LDA gives the TlSe-type In$_{0.5}$Ga$_{0.5}$Te(100) surface in I4/mcm (16.5 Å thick film) (remark: doubtful: it includes the strain energy of another functional's geometry) a surface energy per unit area of 0.26 J/m^2.
SG4 predicts that the monoclinic strontium nickel germanide Sr$_{2}$NiGe$_{2}$(010) surface in C2/m (8.6 Å thick film) (remark: doubtful: it includes the strain energy of another functional's geometry) has a surface energy per unit area of 0.94 J/m^2.
GGA-PBEsol gives the trigonal Ce$_{2}$N$_{2}$Se(11$\bar{2}$0) surface in P$\bar{3}$m1 (5.8 Å thick film) a surface energy per unit area of 1.09 J/m^2.
GGA-PBEsol predicts that the trigonal ordered In$_{0.5}$Al$_{0.5}$P$_{0.5}$Sb$_{0.5}$(11$\bar{2}$0) surface in P3m1 (6.4 Å thick film) has a surface energy per unit area of 0.58 J/m^2.
r²SCAN+SOC predicts that a (100) slab of orthorhombic Ta$_{3}$Mo intermetallic in Pmma (6.9 Å thick film) (remark: doubtful: it includes the strain energy of another functional's geometry) has a surface energy per unit area of 2.78 J/m^2.
r²SCAN predicts that a (110) slab of tetragonal Nb$_{8}$Au intermetallic in I4/mmm (13.7 Å thick film) has a surface energy per unit area of 2.65 J/m^2.
GGA-PBEsol predicts that a (110) slab of tetragonal Ir$_{3}$Rh$_{2}$ intermetallic in I4/mmm (3.8 Å thick film) has a surface energy per unit area of 3.14 J/m^2.
MACE-MPA-0 (machine-learned potential) predicts that the (100) surface of SrNiGe2 in Cmmm (8.3 Å film) (remark: doubtful: the cells may differ in a second way, such as a distortion that only some of them made, so their differences needn't come from the stated change) has a surface energy per unit area of 0.79 J/m^2.
MS0 gives the monoclinic Ag$_{2}$HgGeSe$_{3}$Te(010) surface in Cm (4.2 Å thick film) (remark: doubtful: it includes the strain energy of another functional's geometry) a surface energy per unit area of 0.28 J/m^2.
GGA-PBEsol gives the trigonal ordered MgSe$_{0.5}$Te$_{0.5}$(11$\bar{2}$0) surface in P3m1 (13.2 Å thick film) a surface energy per unit area of 0.35 J/m^2.
LDA gives the monoclinic FeSbSe(010) surface in P2$_{1}$/c (12.1 Å thick film) (remark: doubtful: it includes the strain energy of another functional's geometry) a surface energy per unit area of 1.24 J/m^2.
PET-OMat-S (machine-learned potential) gives the tetragonal Sc$_{5}$Sb$_{4}$Te(001) surface in I4/m (11.6 Å thick film) a surface energy per unit area of 0.44 J/m^2.
r²SCAN+D3(BJ) gives a (100) slab of monoclinic Sc$_{2}$Cu$_{2}$Zn$_{3}$ intermetallic in C2/m (8.3 Å thick film) a surface energy per unit area of 1.78 J/m^2.
SevenNet-0+D3(BJ) (machine-learned potential) gives the rhombohedral potassium terbium sulfide KTbS$_{2}$(11$\bar{2}$0) surface in R$\bar{3}$m (8.0 Å thick film) a surface energy per unit area of 0.90 J/m^2.
HSE predicts that the orthorhombic MnSbSe$_{2}$Br(001) surface in Pnma (12.7 Å thick film) (remark: not the ground state) has a surface energy per unit area of 0.17 J/m^2.
r²SCAN gives a (10$\bar{1}$0) slab of trigonal Ba$_{2}$PdSn$_{6}$ intermetallic in P$\bar{3}$m1 (17.8 Å thick film) a surface energy per unit area of 0.37 J/m^2.
HSE predicts that a (010) slab of monoclinic Co$_{2}$Pt$_{2}$NiAl intermetallic in C2/m (7.4 Å thick film) (remark: doubtful: it includes the strain energy of another functional's geometry) has a surface energy per unit area of 1.75 J/m^2.
MACE-MPA-0+D3(BJ) (machine-learned potential) gives the LiTiSi$_{2}$O$_{6}$ clinopyroxene(001) surface in C2/c (5.0 Å thick film) a surface energy per unit area of 1.70 J/m^2.
r²SCAN+rVV10 predicts that a (110) slab of tetragonal Ti$_{3}$Fe$_{2}$Pd intermetallic in P4/mmm (8.1 Å thick film) has a surface energy per unit area of 2.59 J/m^2.
r²SCAN gives the monoclinic barium iron nitride BaFeN$_{3}$(010) surface in C2/m (6.6 Å thick film) (remark: doubtful: the cells may be in different spin or electronic states, so their differences needn't come from the stated change) a surface energy per unit area of 0.48 J/m^2.
GGA-PBEsol predicts that the orthorhombic strontium aluminum germanide Sr$_{3}$Al$_{2}$Ge$_{2}$(010) surface in Immm (4.8 Å thick film) has a surface energy per unit area of 0.80 J/m^2.
LDA gives the (010) surface of Rb2HOBr in P21/m (8.8 Å film) (remark: doubtful: it includes the strain energy of another functional's geometry) a surface energy per unit area of 0.27 J/m^2.
r²SCAN predicts that the (100) surface of BaAu3Ge in I4mm (7.1 Å film) has a surface energy per unit area of 0.68 J/m^2.
N12 predicts that the (10-11) surface of Au6AgSn8 in R-3 (13.1 Å film) (remark: doubtful: it includes the strain energy of another functional's geometry) has a surface energy per unit area of 0.43 J/m^2.